crystal & space group & case & functional & mean magnesium binding energy at interstitial sites [eV] & mean magnesium intercalation potential [V] & volumetric strain ΔV/V0 due to filling with Mg [%] & decomposition energy after filling with magnesium (negative if stable) [meV atom⁻¹] \\
\hline
Se7Ti3 & P-1, No. 2 & element: Mg & r2SCAN+rVV10 & 3.83 & 1.91 & 4.7 & 58 \\